DFT results

With r²SCAN, we obtain for Ti₈V₁₅O₅₂(PO₄) (R3) a formation enthalpy of -2.75 eV/atom.
Calculations on Nb₅CuB₂ (I4/mcm) with r²SCAN yield a formation enthalpy of -0.36 eV/atom.
Calculations on Li₂CuSn (F4̄3m) with r²SCAN yield a formation enthalpy of -0.33 eV/atom.
With r²SCAN, we obtain for Tl2Ag2GeTe4 (Fmm2) a formation enthalpy of -0.22 eV/atom.
Calculations on ThFeAsN (P4/nmm) with r²SCAN yield a formation enthalpy of -1.25 eV/atom.
Calculations on HgS₂ (Pbca) with HSE06 yield a formation enthalpy of -0.06 eV/atom.
Calculations on Mg₁₅BeB₁₄₄N₁₆ (R3m) with r²SCAN yield a formation enthalpy of -0.42 eV/atom.
Calculations on Co2NbGa (Fm-3m) with r²SCAN yield a formation enthalpy of -0.34 eV/atom.
Calculations on ZrRh (Cmcm) with r²SCAN yield a formation enthalpy of -0.87 eV/atom.
Calculations on LaIn₁₅Te₈Se₁₆ (Cm) with HSEsol yield a formation enthalpy of -0.62 eV/atom.
Calculations on CaCdGa (Pnma) with r²SCAN+rVV10 yield a formation enthalpy of -0.47 eV/atom.
Calculations on Bi₇Al₁₆AsSe₃₂ (I4) with HSEsol yield a formation enthalpy of -0.83 eV/atom.
With r²SCAN+rVV10, we obtain for ScZr2Sb (Cmcm) a formation enthalpy of -0.64 eV/atom.
With r²SCAN+rVV10, we obtain for Sc₃Mg₃In₂ (P4/mmm) a formation enthalpy of -0.30 eV/atom.
With r²SCAN+rVV10, we obtain for In₈MoAs₇S₃₂ (I4̄) a formation enthalpy of -0.33 eV/atom.
Calculations on Zr3TiO8 (P1) with r²SCAN+rVV10 yield a formation enthalpy of -3.68 eV/atom.
With LDA, we obtain for Ni2NbSn (Fm-3m) a formation enthalpy of -0.25 eV/atom.
With r²SCAN, we obtain for ErAsTe (Pnma) a formation enthalpy of -1.32 eV/atom.
Calculations on germanium monotelluride (Cmcm) with r²SCAN+D4 yield a formation enthalpy of -0.02 eV/atom. Experimentally, GeTe (R3m) has a formation enthalpy of -7.8 kcal/mol (298 K).
With HSE06, we obtain for ScSbS₃ (Pnma) a formation enthalpy of -1.21 eV/atom.
Calculations on Ta3Au4 (I4/mmm) with r²SCAN yield a formation enthalpy of -0.06 eV/atom.
Calculations on trigonal dititanium carbide (R3̄m) with r²SCAN yield a formation enthalpy of -0.73 eV/atom.
Calculations on BaCaTi₂O₆ (Amm2) with HSE06 yield a formation enthalpy of -3.22 eV/atom.
With r²SCAN+rVV10, we obtain for LiCN5H2 (P21/c) a formation enthalpy of -0.23 eV/atom.
With r²SCAN+rVV10, we obtain for neodymium(III) formate (R3m) a formation enthalpy of -1.58 eV/atom.
With r²SCAN+rVV10, we obtain for Ca₃Pd₂Ga₉ (Immm) a formation enthalpy of -0.61 eV/atom.
Calculations on Ba₄Mg (I4/mmm) with r²SCAN yield a formation enthalpy of -0.03 eV/atom.
Calculations on Y2AsO (Pmmn) with r²SCAN yield a formation enthalpy of -2.48 eV/atom.
With r²SCAN, we obtain for Ti₁₆Sn₃WO₄₀ (P1) a formation enthalpy of -3.01 eV/atom.
With r²SCAN+rVV10, we obtain for fergusonite-type neodymium tantalate a formation enthalpy of -3.54 eV/atom.
Calculations on CdI2-type magnesium iodide with r²SCAN+rVV10 yield a formation enthalpy of -1.22 eV/atom. Experimentally, it has a formation enthalpy of -364 kJ/mol (trigonal).
With r²SCAN, we obtain for Hf2NbTl (Cmcm) a formation enthalpy of -0.01 eV/atom.